Computed values

compound; symmetry; functional; result
Li2AuSn; F-43m; r2SCAN; "density 8.05 g/cm³; cohesive energy 3.01 eV/atom; states at Fermi level 0.245 per eV per atom"
ScZr3N; Pm-3m; r2SCAN; "elongation of the equilibrium shape 1; flatness of the equilibrium shape 1; share of the equilibrium shape on its main form of face 43 %; mean surface energy of the equilibrium shape 1.69 J/m²; formation energy of a 5 nm particle -0.517 eV per atom; sphericity of the equilibrium shape 0.95"